Calculated properties

- NaInCl4 (space group I-4): DFT (PBEsol) (remark: doubtful: two programs disagree under PBEsol) lowest zone-center optical phonon frequency (negative if imaginary) 40.41 cm⁻¹